DFT results

InAlSb2 (space group Pmmn)
functional: MACE-MPA-0 (machine-learned potential)
remark: without LO-TO splitting
top optical phonon: 193 cm-1

Cr2TaSiC4 (space group P3m1, No. 156), at 4.5 GPa
functional: PET-OMat-S (machine-learned potential)
remark: without LO-TO splitting
top optical phonon: 737 cm-1